| Formula | Symmetry | System | Functional | Energy of formation [eV per atom] | observed |
|---|---|---|---|---|---|
| Li8V9O12(AsO4)7 | Pm, monoclinic | - | r2SCAN+U | -2.10 | - |
| CrTaF8 | C2/c, monoclinic | - | r2SCAN+U | -3.24 | - |
| Sr3Pb2O7 | Cmc21, orthorhombic | - | r2SCAN meta-GGA | -2.11 | - |
| Cs2RbCl3 | P-3m1 | - | r2SCAN+rVV10 | -2.29 | - |
| VCr4GaSi2 | I4/mcm | - | r2SCAN meta-GGA | -0.21 | - |
| PdAu2I2Cl2 | P-1, triclinic | - | r2SCAN+rVV10 | -0.28 | - |
| Tl3CrO3 | P63/m, hexagonal | - | r2SCAN meta-GGA | -1.26 | - |
| K2TlPaTe4 | I-42m | - | r2SCAN+rVV10 | -0.83 | - |
| TmTaIr6 | P4/mmm, tetragonal | - | r2SCAN meta-GGA | -0.68 | - |
| LiSc2GeSi | Cmmm, orthorhombic | - | DFT (PBE) | -0.65 | - |
| BaCaMo2O8 | P2/c | - | HSE06 hybrid DFT | -2.55 | - |
| ordered K0.5Na0.5FeO2 | Pc, monoclinic | - | DFT (PBE) | -1.50 | - |
| SrLaCuH6 | P3m1, trigonal | - | r2SCANh | -0.48 | - |
| nitratine (sodium nitrate) | R-3c, rhombohedral | - | r2SCAN+rVV10 | -1.05 | formation enthalpy = -467.9 kJ/mol (298 K) |
| Ca2Os9B6 | P6/mmm, hexagonal | - | DFT (PBE) | 0.08 | - |
| La2CoSn4 | Amm2, orthorhombic | - | r2SCAN meta-GGA | -0.62 | - |
| MgNiSi | Cmcm, orthorhombic | treated as non-magnetic | r2SCAN meta-GGA | -0.42 | - |
| As2TeSe2 | R3m, rhombohedral | - | r2SCAN+rVV10 | -0.07 | - |
| KCr3F9 | C2/c, monoclinic | - | r2SCAN+U | -3.00 | - |
| BaCaSn | P-62m, hexagonal | - | DFT (PBE) | -0.65 | - |
| NaBC2O6 | C2, monoclinic | - | r2SCAN meta-GGA | -1.82 | - |
| CsNa5S3 | P-3m1, trigonal | - | r2SCAN meta-GGA | -1.23 | - |
| MnCuBe2 | Fm-3m, cubic | - | r2SCAN meta-GGA | -0.08 | - |
| manganese cobaltite (Co2MnO4) | Imma, orthorhombic | - | r2SCAN+U+rVV10 | -1.53 | - |